Calculations on BaPbF4 [P4/mmm] with HSE06+BSE yield a refractive index n at 589 nm with electron-hole interaction of 1.851.